compound	case	theory	remark	mean Ti polar displacement along the a axis [Å]	mean polar off-centring of titanium along the b axis [Å]	avg. Ti polar shift ∥ c [Å]
perovskite SrTiO3 with 1 La for Sr and 1 Al for Ti in 4 formula units	lowest arrangement found, (111) film clamped to the lattice of SrRuO3, space group P1, pseudocubic axes a ≤ b ≤ c	LDA	not checked against measurements; functionals disagree on how polar it is; for one orientation of the dopants; omits the quantum motion that keeps real SrTiO3 non-polar; includes local shifts around the defects	0.002	0.012	0.005